Computed values

| Formula | Symmetry | System | Theory | Result |
|---|---|---|---|---|
| CaZn2Ge2 | C2/m | on the lattice of SrZn2Ge2 | SCAN | density of states within about 0.2 eV of the Fermi level 0.152 states/eV per atom |
| Ba2IrH5 | I4mm | - | MACE-MPA-0 (machine-learned potential) | bulk modulus 35 GPa |